{"compound": "clean a-InGaZnO4 slab", "system": "surface Ga atom (bonded to 3 O, and to O of the adsorbate; 2.0 Å below the adsorbate-free surface's top heavy atom) beside intact adsorbed hexafluoroacetylacetone (enol), surface coverage 0.86 nm⁻²", "method": "PBEsol ΔSCF on r2SCAN+rVV10 geometries", "remark": "its lab check passed, but had no case like this; one small patch, and a learned potential made the glass; its calibration, in a metal, may not carry over; at best metastable, as a reacted form is lower; a bond of the surface opens", "binding energy Eb of the gallium 2p3/2 level with respect to the vacuum level of the surface without adsorbates (calibrated to one measured line) [eV]": 1123.42}